[DFT (LDA)] Al2TeI2, isolated sheet: work function φ = 4.03 eV
[DFT-PBE] FeSbSe4, isolated sheet (remark: not the ground state): work function φ = 5.04 eV
[DFT-PBEsol] NbSe2, isolated sheet, +2.4% equibiaxial in-plane strain: work function φ = 5.69 eV
[DFT-PBEsol] HfSnS2Te2, isolated sheet, ΔL/L_0 = +3% along the in-plane direction orthogonal to a shortest lattice vector, other dimensions clamped (remark: doubtful): work function φ = 5.50 eV
[DFT (LDA)] FeNiO4, isolated sheet: work function φ = 7.75 eV
[DFT-PBEsol] HfTaSn2S8, sheet, +0.75% biaxial strain in its plane: work function φ = 5.75 eV
[DFT-HSE06] LiGaSSe, isolated sheet (remark: doubtful: this k-mesh is coarse for a metal): work function φ = 6.53 eV
[DFT-PBEsol] TiTe2, isolated sheet: work function φ = 4.80 eV
[DFT-PBE] CoFePBr, isolated sheet (remark: doubtful): work function φ = 4.84 eV
[PW91] Cr3Se4, isolated sheet: work function φ = 5.07 eV
[revPBE] Pt3Te2, isolated sheet, -2% equibiaxial in-plane strain: work function φ = 3.64 eV
[DFT-PBE] TiSe2, isolated sheet, -1% equibiaxial in-plane strain: work function φ = 5.31 eV
[DFT-r2SCAN] ordered MoZrSe1.5Te2.5, isolated sheet (remark: doubtful): work function φ = 4.72 eV
[vdW-DF-C09] VOCl, isolated sheet, +1% equibiaxial in-plane strain: work function φ = 5.36 eV
[DFT-PBE] NbTe2, isolated sheet: work function φ = 5.01 eV
[DFT-PBEsol] MnFeSSe, isolated sheet, +2.4% in-plane uniaxial strain perpendicular to the shortest lattice vector (remark: doubtful): work function φ = 4.54 eV